Calculated properties

With vdW-DF-C09, we obtain for LuScSi₂O₇ (C2, monoclinic) (remark: doubtful: it includes the strain energy of another functional's geometry) a Sc₂Si₂O₇–Lu₂Si₂O₇ mixing energy (C2/m endmembers as reference) of -1.696 meV/atom.